With r²SCAN, we obtain for K4CdV5O15Cl (P4) an EFG V_zz (K) of -1.96 ×10²¹ V/m², a K quadrupolar asymmetry parameter η_Q of 0.24, a magnitude of e²qQ/h at the K site of 2.85 MHz, a frequency of the uppermost K NQR line of 1.44 MHz, an EFG V_zz (Cd) of 7.05 ×10²¹ V/m² and a Cd quadrupolar asymmetry parameter η_Q of 0.00.